At the rev-vdW-DF2 level, Al(CH3CH(CH2)CH3)3 adsorbed on Al/Ni-terminated NiAl(110) precovered with 12.2 Al per nm² (1.64 nm² cell) (remark: this method missed its lab check on clean surfaces) shows an adsorption energy (negative values indicate binding) of -1.15 eV.

According to HSE06-D3//r²SCAN+rVV10, H2S adsorbed on an α-cristobalite SiO2(101) slab carrying 4.9 NH2 per nm² (molecular adsorbate, areal density 0.61 nm⁻²) (remark: not checked against measurements; the surface is metastable, as it has a lower form) has an E_ads (negative for stable adsorption) of -0.49 eV.

According to optB88-vdW//rev-vdW-DF2, N2(ads) on Al3Sc(111) with Al/Sc termination (remark: the same calculation in rev-vdW-DF2 missed its lab check) has an adsorption energy (negative values indicate binding) of -1.06 eV and an E_f (vs. NH3(g), H2(g)) of 0.49 eV.

According to RPBE//rev-vdW-DF2, Co(Me-amd)2 adsorbed on Al/Co-terminated CoAl(110) (Me-amd: N,N'-dimethylacetamidinate) (remark: the same calculation in rev-vdW-DF2 missed its lab check) has an adsorption energy (negative values indicate binding) of -0.70 eV and a formation energy (reference phases: Co(s), CH4(g), NH3(g), H2(g)) of 11.54 eV.

According to rev-vdW-DF2, MoO2Cl2 adsorbed on θ-TaN(0001), with a full layer of NH in the places of the next N (coverage 1.12 per nm², intact) (remark: not checked against measurements; an idealized termination) has an E_ads (negative for stable adsorption) of -0.75 eV.

According to rev-vdW-DF2//r²SCAN+rVV10, Ru(EtCp)2 adsorbed on bare AlN(10-10) (molecular adsorbate, areal density 0.59 nm⁻²) (remark: not checked against measurements; partly dissociated, with a bond stretched by over 18%) has an E_ads (negative for stable adsorption) of -1.47 eV.

According to r²SCAN+rVV10, NH2 adsorbate on Si(111) with a complete Si–CH3 termination layer (molecular adsorbate, areal density 0.87 nm⁻²) (remark: not checked against measurements; at best metastable, as a reacted form is lower in r2SCAN+rVV10; a bond of the surface opens) has an E_ads (negative for stable adsorption) of -0.30 eV.

According to r²SCAN+rVV10, W(NtBu)2(NMe2)2 adsorbed on 4H-SiC(0001), with one OH on each top Si atom (molecular adsorbate, areal density 0.56 nm⁻²) (remark: not checked against measurements; an idealized termination) has an E_ads (negative for stable adsorption) of -0.82 eV.

At the r²SCAN+rVV10 level, NiCp2 adsorbed on amorphous Al2O3 with 7.2 OH per nm² (coverage 0.90 per nm², intact) (remark: not checked against measurements; one small patch, and a learned potential made the glass; the surface is metastable, as it has a lower form) shows an E_ads (negative for stable adsorption) of -0.86 eV.

According to HSE06-D3//r²SCAN+rVV10, Si0.5Ge0.5(100) with OH on each dimer's Si and H on its Ge, on alternate sides of the row, with adsorbed CO2 (molecular adsorbate, areal density 0.82 nm⁻²) (remark: not checked against measurements; one random arrangement of the alloy; at best metastable, as a reacted form is lower in r2SCAN+rVV10) has an E_ads (negative for stable adsorption) of -0.34 eV.

At the rev-vdW-DF2 level, Si3H8 adsorbed on Si-terminated tetragonal WSi2(112) precovered with 9.6 Si per nm² (1.24 nm² cell) (remark: this method missed its lab check on clean surfaces) shows an adsorption energy (negative values indicate binding) of -0.79 eV and a shift in adsorption energy vs. the clean surface (positive if weaker) of -0.24 eV.

At the RPBE-D3//r²SCAN+rVV10 level, clean beta-phase Ga2O3(010) substrate after Si2H6 adsorption (molecular adsorbate, areal density 0.73 nm⁻²) (remark: not checked against measurements; the surface is metastable, as it has a lower form; at best metastable, as a reacted form is lower in r2SCAN+rVV10) shows an E_ads (negative for stable adsorption) of -0.76 eV.

According to RPBE//rev-vdW-DF2, HCOOH adsorbed on Mo(321) (remark: the same calculation in rev-vdW-DF2 missed its lab check) has an adsorption energy (negative values indicate binding) of -1.07 eV and a formation energy referenced to gas-phase H2O, CH4 and H2 of 1.07 eV.

At the RPBE//rev-vdW-DF2 level, Cu(dmap)2 adsorbed on Al-terminated θ-CuAl2(001) precovered with 15.9 Al per nm² (1.83 nm² cell, dmap: 1-dimethylamino-2-propoxide) (remark: the same calculation in rev-vdW-DF2 missed its lab check on clean surfaces; an adsorbed state may be short-lived) shows an adsorption energy (negative values indicate binding) of -2.62 eV and a shift in adsorption energy vs. the clean surface (positive if weaker) of 0.06 eV.

At the rev-vdW-DF2 level, the Al/Ir-terminated IrAl(110) surface with adsorbed Al(CH3CH(CH2)CH3)2Cl (remark: this method missed its lab check; an adsorbate has partly split) shows an adsorption energy (negative values indicate binding) of -2.25 eV and a formation energy (reference phases: Al(s), CH4(g), HCl(g), H2(g)) of 1.76 eV.

At the r²SCAN+rVV10 level, HfCl4 adsorbed on chlorinated rutile TiO2(110) with 2.6 terminal and 2.6 bridging Cl per nm² (molecular adsorbate, areal density 0.87 nm⁻²) (remark: not checked against measurements; depends on the slab's thickness) shows an E_ads (negative for stable adsorption) of -1.06 eV.